First-principles data

LAK on r2SCAN geometries gives an O atom (bonded to 2 In, 1 Ga and 1 Zn; 2.67 Å from the defect) at interstitial H (charge -1; as a hydroxyl; nearest metals Ga at 2.1 Å, Ga at 2.3 Å, In at 2.4 Å, Zn at 2.7 Å and Zn at 3.2 Å) in amorphous InGaZnO_x (In/Ga/Zn molar ratio 2/3/1) (remark: such values missed their lab check; a learned potential made the glass; the structure isn't a minimum in HSE06; metals trap two of the electrons, and in HSE06 such forms are almost never as stable as charge +1) a quadrupole coupling C_Q of ¹⁷O of 3.25 MHz. r2SCAN+rVV10 predicts that a shorted MFM stack of RuAl(110)/o-Hf0.5Zr0.5O2(001) (Pca21)/RuAl(110) (8 cation monolayers, ordered alloy, CsCl-type RuAl adapted to the film's in-plane lattice, sharp single-domain model, polarization taken relative to cubic fluorite, top interface with 1/2 additional N per outermost cation, polarization pointing from the bottom interface toward the top) (remark: not checked against measurements; includes any change in the interface's reconstruction) has an energy change from the stoichiometric interface (relative to N2 at 0 K, uncorrected) of -1.42 eV per N added. harmonic transition-state theory on RPBE//rev-vdW-DF2 predicts that the reaction Ti(N(CH3)2)3(Cp)* → Ti(N(CH3)2)2(Cp)* + N(CH3)2* on Si-terminated C54-TiSi2(111) precovered with 8.8 Cl per nm² (1.82 nm² cell) (remark: the surface itself rearranges; counts from the reactant's rearranged layer; the top may be too high, as its layer is in a higher form than the reactant's; may include a further rebuilding of the surface; any barrier to entering the layer is left out; may be too fast, as any rise to the separated fragments isn't counted) has a log10 of the reaction probability per collision from the gas (300 °C, if the layer doesn't block it) of -34.6. harmonic transition-state theory on RPBE//rev-vdW-DF2 predicts that the reaction AlH3(N(CH3)3)* → AlH3* + N(CH3)3* on Al/Sc-terminated Al3Sc(111) precovered with 3.4 N(CH3)2 per nm² (surface cell area 1.16 nm²) (remark: the layer rearranges into a higher form than its reference, and a lower one may exist; only an estimate, as no saddle converged; may be too fast, as any rise to the separated fragments isn't counted) has a log10 of the reaction probability per collision from the gas (300 °C, if the layer doesn't block it) of -15.6. binary-encounter-Bethe (BEB) theory on G0W0 levels//ωB97X-D3(BJ) predicts that gaseous BF2(OH) (name: difluoro(hydroxy)borane) (remark: not checked against measurements) has a total electron-impact ionization cross section at 15 eV of 0.0411 Å², a total electron-impact ionization cross section at 20 eV of 0.696 Å², a total electron-impact ionization cross section at 30 eV of 2.42 Å², a total electron-impact ionization cross section at 50 eV of 4.34 Å², a total electron-impact ionization cross section at 70 eV of 5.16 Å² and a total electron-impact ionization cross section at 100 eV of 5.53 Å². r2SCAN+rVV10 predicts that a shorted capacitor of polar (Pca21) ZrO2 (001) between Ti-ended TiN(111) electrodes (8 cation planes thick, rock-salt TiN strained to fit the film, abrupt single-domain model, polarization counted from cubic fluorite, with 1/2 O removed and 1/2 F added for each outermost cation at its top interface, polarized toward the top interface, at the interface that the polarization points toward) (remark: not checked against measurements; the film reconstructed here) has an areal density of contacts from the film's O to the electrode's Ti of 11.3 per nm², a shortest length of contacts from the film's O to the electrode's Ti of 2.04 Å, a mean length of contacts from the film's O to the electrode's Ti of 2.16 Å, an areal density of contacts from the film's F to the electrode's Ti of 3.8 per nm², a shortest length of contacts from the film's F to the electrode's Ti of 2.07 Å and a mean length of contacts from the film's F to the electrode's Ti of 2.15 Å. rev-vdW-DF2 on r2SCAN+rVV10 geometries gives one O2 molecule on free-standing monolayer h-BN with a 13-atom hole (the three rings about one B) whose 9 rim atoms each carry one H (remark: r2SCAN+rVV10 missed its lab check on the few such cases measured) an adsorption energy (in its physisorption well, negative if bound) of -0.104 eV. r2SCAN meta-GGA gives cubic Ru (Fm-3m) ((111) biaxial tension, equal in-plane strains, zero out-of-plane normal stress) (remark: not checked against measurements; run without spin, though a magnetic state lies lower at the highest stress; approximate; only a few wavevectors were tested) a true stress at the first instability (by a soft phonon) of 14.1 GPa and an engineering biaxial strain at the first instability of 2.1 %. r2SCAN with a full core hole gives an O atom (of a hydroxyl; neighbours In at 2.07 Å (which has 5 O), In at 2.14 Å (6 O); H at 0.976 Å; 0.98 Å from the defect) at interstitial H (charge +1; as a hydroxyl; nearest metals In at 2.6 Å, Ga at 2.6 Å, In at 2.8 Å, In at 3.1 Å and In at 3.1 Å) in amorphous InGaZnO_x (In/Ga/Zn molar ratio 3/2/1) (spectral broadening 1 eV, measured ZnO peak used as the energy calibration standard) (remark: not checked against measurements; a learned potential made the glass; includes a lasting rearrangement of the glass) a peak cross-section of the O K-edge absorption (1st of 2 peaks) of 1.29 Mb and a peak cross-section of the O K-edge absorption (2nd of 2 peaks) of 0.46 Mb. ωB97X-D3(BJ) predicts that the transition state of the gas-phase ligand exchange Ta(CH3O)2(CH3)3 + Al(CH3)3 → Ta(CH3O)(CH3)4 + Al(CH3O)(CH3)2 (singlet path) has a Ta-O distance (breaking bond) of 1.88 Å, a Ta-O Mayer bond order (breaking bond) of 1.04, a Al-C distance (breaking bond) of 1.96 Å, a Al-C Mayer bond order (breaking bond) of 1.07, a Ta-C distance (forming bond) of 4.12 Å and a Ta-C Mayer bond order (forming bond) of 0.00. binary-encounter-Bethe (BEB) theory on G0W0 levels//ωB97X-D3(BJ) gives gaseous SeMe(vinyl) (name: methyl(vinyl)selenium) (remark: not checked against measurements) a total electron-impact ionization cross section at 70 eV of 13.0 Å², a total electron-impact ionization cross section at 100 eV of 12.3 Å², a total electron-impact ionization cross section at 200 eV of 9.41 Å², a total electron-impact ionization cross section at 500 eV of 5.35 Å² and a total electron-impact ionization cross section at 1000 eV of 3.20 Å². HSE06 band edges on the r2SCAN+rVV10 line-up predicts that an MFM capacitor at V = 0 (film: Pca21 ZrO2 (111), both electrodes: Ru (0001)) (6 cation planes thick, hcp Ru strained to fit the film, abrupt single-domain model, polarization counted from cubic fluorite, with 1/2 F added for each outermost cation at its top interface, polarized toward the top interface) (remark: this method missed its lab check; rough, as the potential in the film isn't linear; the film became distorted at an interface) has an electron barrier (interface that the polarization points away from) of 2.16 eV, an electron barrier (interface that the polarization points toward) of 2.37 eV, a hole barrier (interface that the polarization points away from) of 3.45 eV and a hole barrier (interface that the polarization points toward) of 3.23 eV. RPBE-D3//r2SCAN+rVV10 predicts that Ti(NMe2)4 adsorbed on fluorinated rutile SnO2(110), with 4.7 terminal F and 4.7 bridging F per nm² (molecular adsorption, coverage 0.78 nm⁻²) (remark: not checked against measurements; the gap nearly closes, so it's sensitive to the cell and method; depends on the slab's thickness; at best metastable, as a reacted form is lower in r2SCAN+rVV10) has an adsorption energy (negative if bound) of -2.23 eV. RPBE//r2SCAN+rVV10 predicts that the etch reaction ZrO2(s) + 4 CH3OH(g) → Zr(OCH3)4(g) + 2 H2O(g) of bulk solid phase of ZrO2 (P21/c) (remark: only r2SCAN+rVV10 has a lab check's verdict) has an overall reaction energy per atom removed of 0.57 eV. r2SCAN meta-GGA gives S on C's site next to interstitial C in 4H-SiC (P63mc) (on the hexagonal site of C, net spin 1 μB at charge +1 and 0 μB at charge 0, in a metastable form at charge +1) (remark: it has rearranged away from the named sites; such barriers missed their lab check, and real ones can be far lower) a classical capture barrier from the configuration-coordinate curves (electron capture at charge +1) of 2.01 eV, a Marcus capture barrier (electron capture at charge +1) of 2.23 eV, a classical capture barrier from the configuration-coordinate curves (hole capture at charge 0) of 0.00 eV and a Marcus capture barrier (hole capture at charge 0) of 0.00 eV. ωB97M-V/SMD//B3LYP-D4 predicts that the Ge-O bond-breaking step in wet etching of GeO2 (modeled by the Ge(OH)3-OGe(OH)3 cluster) by liquid water (microsolvated by 2 additional waters, in pure water, associative channel) (remark: this method missed its lab check; in ωB97M-V/SMD it lies below a neighboring minimum, so is no barrier from that side) has a Gibbs energy of the second transition state relative to the separated reactants (2 H transfers, 25 °C) of 57.6 kJ/mol and a Gibbs energy of the third transition state relative to the separated reactants (Ge-O breaks and 2 H transfers, 25 °C) of 58.6 kJ/mol. rev-vdW-DF2 gives SiH2CH3 on IrSi(011) (axes b < a < c), Si termination, precovered with 7.6 Si per nm² (surface cell area 1.57 nm²) a net Bader charge on the adsorbate of 0.19 e, a work function change on adsorption of -0.15 eV and a highest harmonic wavenumber of the adsorbate of 3018 cm-1. optB86b-vdW on r2SCAN geometries predicts that vacancy-assisted Zn migration in cubic Al1 Os1 (Pm-3m) (occupying the Al lattice site, associated with a missing Al atom) (remark: the same calculation in r2SCAN missed its lab check; an upper bound) has an activation energy of diffusion at a fixed vacancy concentration of 3.39 eV. r2SCAN meta-GGA predicts that layered hexagonal (held flat) AlN with Mg on 12.5% of the cation sites and Hf on 12.5% of the cation sites, with the dopants filling adjacent basal planes in turn (no applied stress or strain, modeled with an Al36Mg6Hf6N48 cell) (remark: not checked against measurements) has a lattice constant a of 3.416 Å and a lattice constant c of 4.199 Å. HISS gives a C vacancy near the interface of SiO2 on 4H-SiC(1-100) (2.1 Å into the 4H-SiC from interface 2, at a site bonded to 4 Si, Fermi level at the VBM of 4H-SiC, against graphite) (remark: one site in one model; the defect moves or rebonds away from this site; not checked against measurements) a formation energy (charge +2) of 0.38 eV and a formation energy (charge +1) of 2.36 eV. ωB97X-D3(BJ) predicts that the gas-phase protolysis Rh(CH3O)2F4 + CH3OH → Rh(CH3O)3F3 + HF has a Rh-O distance (new bond in the first product) of 1.94 Å, a Rh-O Mayer bond order (new bond in the first product) of 0.76, a Hirshfeld charge on the Rh in the first product of 0.67 e, a H-F distance (new bond in the second product) of 0.93 Å and a H-F Mayer bond order (new bond in the second product) of 0.97. DD-PBE0 on HSE06 geometries gives In incorporated on the Hf sublattice adjacent to Zr incorporated on the Hf sublattice in m-HfO2 (charge +1, spin 1, about C1 symmetry, nucleus: In with 6 O at 2.08 to 2.33 Å, part of the defect, 2.2 Å from the atom with the most spin) (remark: the isotropic part lacks core polarization) an isotropic ¹¹⁵In hyperfine coupling a of -104 MHz and an axial ¹¹⁵In hyperfine coupling b (A∥ = a + 2b) of 1.62 MHz. r2SCAN meta-GGA predicts that an O atom (bonded to 3 In and 1 Zn at 1.99 to 2.23 Å) in amorphous oxide of In and Zn in the atomic ratio 2:1 (defect-free quenched configuration #6) (remark: such values missed their lab check; a learned potential made the glass) has a quadrupole coupling C_Q of ¹⁷O of 3.61 MHz and a field-gradient asymmetry η of 0.66. ωB97M-V/C-PCM//B3LYP-D4 gives the aqueous cleavage of the Si-O bond of Si(OH)3-OSiH3 (a cluster model of SiO2) by HF with H3PO4 (3 further explicit waters, etchant at 1 mol/L, its parts already together, associative path) (remark: this method missed its lab check) a Gibbs energy of the second intermediate relative to the separated reactants (adduct, 25 °C) of 26.3 kJ/mol. ωB97M-V/C-PCM//B3LYP-D4 gives the Zr–O bond-breaking step in the wet etching of ZrO2 (modeled by the Zr(OH)3-OZr(OH)3 cluster) by CH3COOH(aq) (3 additional explicit H₂O, etchant at 1 mol L⁻¹, path starting with binding of the new group at the metal center) (remark: this method missed its lab check; the metal has fewer neighbors than in many solids, so may react far more easily than its film; the metal may hold too few waters; ωB97M-V's barriers on metals are below measured ones; forms with a further bridge, which can be much lower, were left out) a Gibbs energy barrier at 25 °C (largest rise from the reactants or any minimum reached first) of 59.4 kJ/mol and a log10 of the Eyring rate per bond in s⁻¹ (25 °C, 1 mol/L of etchant) of 2.4. r2SCAN + harmonic transition-state theory predicts that an additional C atom in a-Ta50C25N25 (averaged over structural models, excluding tunneling) (remark: not checked against measurements; a most stable site has a host atom moved to another place, and a lower one may have been missed; one hop may have a higher saddle; exchange with the host's own atoms wasn't searched, and may be easier; for H in metallic glasses such barriers are mostly above the measured ones; a learned potential made the glass; may be off by several orders of magnitude) has a log10 of the diffusivity in m²/s (25 °C) of -63.1, a log10 of the diffusivity in m²/s (100 °C) of -51.8 and a log10 of the diffusivity in m²/s (400 °C) of -31.6. r2SCAN on HSE06 geometries predicts that Co incorporated on the Al sublattice in Al1 N1 (charge 0, spin 2, about Cs symmetry, nucleus: N with 3 Al at 1.88 Å and 1 Co at 1.96 Å, 1.96 Å from the atom with the most spin) has a quadrupole coupling eQVzz/h of ¹⁴N of 0.80 MHz and a net spin on the atom (in its Voronoi cell) of 0.207 electrons. collision-limit rate theory on r2SCAN-D4//ωB97X-D3(BJ) gives the gas-phase ligand exchange Hf(CH3O)(CH3)3 + Al(CH3)3 → Hf(CH3)4 + Al(CH3O)(CH3)2 (remark: not checked against measurements; no saddle was found, and the real rate may be far lower) a log10 of an upper bound on the rate constant in cm³ molecule⁻¹ s⁻¹ (100 °C, high-pressure limit) of -16.9, a log10 of an upper bound on the rate constant in cm³ molecule⁻¹ s⁻¹ (200 °C, high-pressure limit) of -15.3, a log10 of an upper bound on the rate constant in cm³ molecule⁻¹ s⁻¹ (300 °C, high-pressure limit) of -14.2 and a log10 of an upper bound on the rate constant in cm³ molecule⁻¹ s⁻¹ (400 °C, high-pressure limit) of -13.4. ωB97M-V/C-PCM//B3LYP-D4 gives the wet-etch reaction in which aqueous HF2⁻ breaks the Si-Si bond of silicon modeled as a Si(SiH3)(OH)2-SiH3 cluster (6 additional explicit water molecules, 1 M etchant, associative mechanism) (remark: this method missed its lab check; the change with temperature is unreliable) a log10 of the Eyring rate per bond in s⁻¹ (80 °C, 1 mol/L of etchant) of 3.1. r2SCAN meta-GGA predicts that a Ga atom (bonded to 4 O at 1.78 to 1.84 Å) in amorphous oxide of In and Ga in the atomic ratio 1:2 (defect-free quenched configuration #3) (remark: such values missed their lab check; a learned potential made the glass) has a quadrupole coupling C_Q of ⁷¹Ga of -18.4 MHz and a field-gradient asymmetry η of 0.74. harmonic transition-state theory on optB88-vdW//rev-vdW-DF2 predicts that the Langmuir–Hinshelwood step Al(CH3)3* + MoF6* → Al(CH3)3F* + MoF5* on Mo(111) (remark: the same calculation in rev-vdW-DF2 missed its lab check on barriers; the path may rise further; a lower minimum lies just before the saddle; only an estimate, as no saddle converged; further bonds break past the saddle) has a log10 of the forward rate constant in s⁻¹ (200 °C, per site at unit coverages) of 9.7, a log10 of the forward rate constant in s⁻¹ (300 °C, per site at unit coverages) of 9.9 and a log10 of the forward rate constant in s⁻¹ (400 °C, per site at unit coverages) of 10.1. r2SCAN+rVV10//rev-vdW-DF2 predicts that the dissociation of adsorbed Al(CH3CH(CH2)CH3)2Cl into adsorbed Al(CH3CH(CH2)CH3)2 and Cl on Al-terminated NiAl(100) (remark: this method puts whole depositions too far uphill) has a reaction energy (each species adsorbed separately) of -0.27 eV.